According to r2SCAN+rVV10, Rb3Gd2ScO6 (C2/m) has a calculated band gap of 3.71 eV.

According to r²SCAN, antiperovskite Ni₃ZnC has a net moment of 0.00 μB/atom.

According to the study of doping limits (r2SCAN+rVV10, against HSE06's band edges), orthorhombic TiNF (Pmmn, #59) has a n-type doping limit below the conduction-band bottom of -0.08 eV and a p-type doping limit above the valence-band top of 0.89 eV.

According to r2SCAN+rVV10, trigonal MnAuF₉ (manganese gold fluoride) (P3̄, #147) has a density of 5.20 g/cm³ and a cohesive energy of 3.10 eV/atom.

According to r²SCAN, hexagonal LiYGe (lithium yttrium germanide) (P6̄2m, #189) has a calculated band gap of 0.00 eV.

According to PET-MAD corrected by r2SCAN, by classical dynamics, Na11Sb3S16 (P1) (element: Na, temperature: 600, vacancies: 2) has a log10 of Na's tracer diffusion coefficient (or its upper limit) at 600 K with 2% of its sites empty, in dynamics under a potential corrected by DFT of -5.10 cm²/s, a log ionic conductivity of Na (or its upper limit) at 600 K with 2% of its sites empty of -0.12 log₁₀ of S/cm and an activation energy of Na's diffusion with 2% of its sites empty, in dynamics under a potential corrected by DFT of 0.20 eV.

At the r²SCAN level, a (0001) slab of rhombohedral InHf₄S₈ (indium hafnium sulfide) (R3̄m, #166) shows a work function of 4.02 eV.

At the r²SCAN level, tetragonal Sc₂Se (scandium selenide) (P4/nmm, #129) shows a net moment of 0.00 μB/atom.

According to PBEsol, monoclinic Sr₂Ge₅N₈ (Cc, #9) has a net moment of 0.00 μB/atom.

At the r2SCAN+rVV10 level, monoclinic LiBiS₂ (lithium bismuth sulfide) (C2/c, #15) shows a net moment of 0.00 μB/atom.

According to r²SCAN, In3GaO6 (Cm) has a volume of 13.2 Å³/atom.

According to PBEsol, tetragonal SrCa₃Y₂Hf₈Zn₃Te₆ (I4/mmm, #139) has a bulk modulus of 63 GPa.